At the hybrid DFT (HSE06) level, Ru$_{3}$Pt$_{5}$(110) (P4/mmm, No. 123) (7.7 Å film) shows a calculated band gap of 0.0 eV. According to DFT-PBEsol, Ti$_{6}$C$_{5}$O(010) (C2/m, No. 12) (4.5 Å film) has a N(E) within ~0.2 eV of E$_{F}$ of 0.493 states/eV per atom. According to DFT-PBEsol, the (11-20) surface of CoPtNi3 (R3m) (3.9 Å film) has a surface energy per unit area of 2.5 J/m². At the hybrid DFT (HSE06) level, Ti$_{2}$Au$_{2}$AlIn (Amm2, No. 38) shows a calculated band gap of 0.0 eV.